Computed values

## ClHfI₂ [Ama2]
r²SCAN+D3(BJ) results
crystallographic density D_x: 5.543 g/cm³
average nearest-neighbor distance ⟨d_NN⟩: 2.702 Å
lattice constant a: 6.222 Å
cell length b: 7.278 Å
c-axis lattice parameter: 12.38 Å
mean Hf–neighbor distance (8 nearest neighbors): 2.845 Å

## SSeTa [R3m], 4/4 superlattice
r²SCAN+D3(BJ) results
mean atomic volume: 20.7 Å³ per atom

## FeN₂ [Pnnm]
r2SCAN results
mean atomic volume: 7.5 Å³ per atom

## ordered MgSn₀.₅Si₀.₅N₂ [Pm], 2/2 superlattice
PBEsol results
remark: doubtful
reciprocal of the direction-averaged inverse hole effective mass: 0.945 mₑ

## ordered MgSnSb₀.₅P₀.₅As [P1], 1/1 superlattice
MS-B86bl results
reciprocal of the direction-averaged inverse hole effective mass: 0.179 mₑ

## Zr2CuAsP [P3m1], 4 + 4 superlattice
PET-MAD-S 1.6 (machine-learned potential) results
mean atomic volume: 17.3 Å³ per atom

## ordered PbSi₂.₅Ge₂.₅ [Pm], 1/1 superlattice
r2SCAN results
mean atomic volume: 24.1 Å³ per atom

## TiBrClI2 [Cmmm], 1 + 1 superlattice
HSE06+D3 results
calculated energy band gap: 1.41 eV